How well do first-principles methods describe suredaite (PbSnS3)?

### Density
| source | value | notes |
|---|---|---|
| measured | 5.96 g/cm³ | orthorhombic |
| measured | 6.01 g/cm³ | orthorhombic, calculated from X-ray cell |
| DFT (PBEsol) | 6.094 g/cm³ | calculated |
| DFT (PBE) | 5.56 g/cm³ | calculated |
| HSE06+D3 | 6.3 g/cm³ | calculated |
| r2SCAN meta-GGA | 5.75 g/cm³ | calculated |
| r2SCAN+rVV10 | 5.96 g/cm³ | calculated |

### Band gap
| source | value | notes |
|---|---|---|
| measured | 1.05 eV | orthorhombic |
| DFT (PBE) | 1.07 eV | calculated |
| DFT (PBEsol) | 0.78 eV | calculated |
| HSE06@PBE | 1.73 eV | calculated |
| HSE06+D3 | 1.46 eV | calculated |
| optPBE-vdW | 0.88 eV | calculated |
| r2SCAN+rVV10 | 1.20 eV | calculated |
| HISS | 1.74 eV | calculated |
| an optimally tuned hybrid with spin-orbit coupling | 1.62 eV | calculated |
| DFT-LDA | 0.68 eV | calculated |
| HSE06 hybrid DFT | 1.60 eV | calculated |
| r2SCAN meta-GGA | 1.34 eV | calculated |